VPS4 (P-1, No. 2) by r²SCAN+rVV10 => electrons per atom (filled shells, V 3d) 3.6, band centre from the valence band top (filled shells, V 3d) -1.57 eV, electrons per atom (filled shells, P 3p) 2.8, electrons per atom (filled shells, S 3p) 4.5, band centre from the valence band top (filled shells, S 3p) -3.27 eV
CeFe2GeO6 (C2/m, No. 12) by r²SCAN+U => electrons per atom (filled shells, Ge 4s) 0.6, band centre from the valence band top (filled shells, Ge 4s) -8.25 eV, electrons per atom (filled shells, Ge 4p) 0.9, band centre from the valence band top (filled shells, Ge 4p) -5.46 eV, electrons per atom (filled shells, O 2p) 4.9, band centre from the valence band top (filled shells, O 2p) -3.37 eV
Rb3Na3CdI8 (R-3m, No. 166) by r²SCAN+rVV10 => electrons per atom (filled shells, Rb 4p) 6.0, band centre from the valence band top (filled shells, Rb 4p) -9.68 eV, electrons per atom (filled shells, Cd 4d) 10, band centre from the valence band top (filled shells, Cd 4d) -7.31 eV, electrons per atom (filled shells, I 5p) 5.7, band centre from the valence band top (filled shells, I 5p) -0.82 eV
FeOsTe4 (P2/m, No. 10) by r2SCAN => electrons per atom (filled shells, Fe 3d) 7.1, band centre from the valence band top (filled shells, Fe 3d) -1.39 eV, electrons per atom (filled shells, Os 5d) 7.3, band centre from the valence band top (filled shells, Os 5d) -2.39 eV, electrons per atom (filled shells, Te 5s) 1.8, band centre from the valence band top (filled shells, Te 5s) -12.05 eV
Yb (Fm-3m, No. 225) by r2SCAN => electrons per atom (filled shells, Yb 5d) 1.5, band centre from the Fermi level (filled shells, Yb 5d) -1.24 eV, electrons per atom (filled shells, Yb 4f) 13.8, band centre from the Fermi level (filled shells, Yb 4f) -0.38 eV
NaNiH3 (Pm-3m, No. 221) by r2SCAN => electrons per atom (filled shells, Ni 3d) 8.8, band centre from the valence band top (filled shells, Ni 3d) -2.12 eV, electrons per atom (filled shells, H 1s) 1.4, band centre from the valence band top (filled shells, H 1s) -4.76 eV
ordered Sr0.5Ca0.5Au2Zn (R-3m, No. 166) by r2SCAN => electrons per atom (filled shells, Au 5d) 9.8, band centre from the Fermi level (filled shells, Au 5d) -4.83 eV, electrons per atom (filled shells, Zn 3d) 10, band centre from the Fermi level (filled shells, Zn 3d) -7.68 eV
Zr2CrZn16 (R3m, No. 160) by r2SCAN => electrons per atom (filled shells, Zr 4d) 3.8, band centre from the Fermi level (filled shells, Zr 4d) -1.86 eV, electrons per atom (filled shells, Cr 3d) 5.2, band centre from the Fermi level (filled shells, Cr 3d) -2.03 eV, electrons per atom (filled shells, Zn 3d) 10, band centre from the Fermi level (filled shells, Zn 3d) -7.89 eV
CsFeI4 (P21/c) by r²SCAN+U+rVV10 => electrons per atom (filled shells, Cs 5p) 6.0, band centre from the valence band top (filled shells, Cs 5p) -7.49 eV, electrons per atom (filled shells, Fe 3d) 6.1, band centre from the valence band top (filled shells, Fe 3d) -5.43 eV, electrons per atom (filled shells, I 5p) 5.5, band centre from the valence band top (filled shells, I 5p) -1.42 eV
LaCoSn2 (Cmcm, No. 63) by r2SCAN => electrons per atom (filled shells, Sn 5s) 1.4, band centre from the Fermi level (filled shells, Sn 5s) -7.48 eV, electrons per atom (filled shells, Sn 5p) 2.7, band centre from the Fermi level (filled shells, Sn 5p) -2.71 eV
La4PdGa12 (Im-3m, No. 229) by r2SCAN => electrons per atom (filled shells, La 5d) 2.4, band centre from the Fermi level (filled shells, La 5d) -2.47 eV, electrons per atom (filled shells, La 4f) 0.2, band centre from the Fermi level (filled shells, La 4f) -1.45 eV, electrons per atom (filled shells, Pd 4d) 9.2, band centre from the Fermi level (filled shells, Pd 4d) -3.24 eV
BaNi5InP2 (P4/mmm, No. 123) by r2SCAN => electrons per atom (filled shells, In 5p) 2.6, band centre from the Fermi level (filled shells, In 5p) -3.75 eV, electrons per atom (filled shells, P 3p) 4.1, band centre from the Fermi level (filled shells, P 3p) -4.15 eV
C5H8O4 (C2/c) by r²SCAN+rVV10 => electrons per atom (filled shells, C 2p) 2.5, band centre from the valence band top (filled shells, C 2p) -4.17 eV, electrons per atom (filled shells, H 1s) 0.6, band centre from the valence band top (filled shells, H 1s) -4.51 eV, electrons per atom (filled shells, O 2p) 4.7, band centre from the valence band top (filled shells, O 2p) -3.31 eV
Mg3PtAl3Ge2 (P-62m) by r2SCAN => electrons per atom (filled shells, Ge 4p) 3.7, band centre from the Fermi level (filled shells, Ge 4p) -2.93 eV
Ba6RhP2Cl3 (C2/m, No. 12) by r²SCAN+rVV10 => electrons per atom (filled shells, Ba 5p) 6.0, band centre from the valence band top (filled shells, Ba 5p) -12.78 eV, electrons per atom (filled shells, Rh 4d) 9.1, band centre from the valence band top (filled shells, Rh 4d) -0.58 eV, electrons per atom (filled shells, P 3p) 5.0, band centre from the valence band top (filled shells, P 3p) -0.43 eV
Ta2Mn3Ge (P63/mmc) by r2SCAN => electrons per atom (filled shells, Ta 5d) 4.1, band centre from the Fermi level (filled shells, Ta 5d) -2.35 eV, electrons per atom (filled shells, Mn 3d) 5.9, band centre from the Fermi level (filled shells, Mn 3d) -2.02 eV, electrons per atom (filled shells, Ge 4s) 1.3, band centre from the Fermi level (filled shells, Ge 4s) -9.95 eV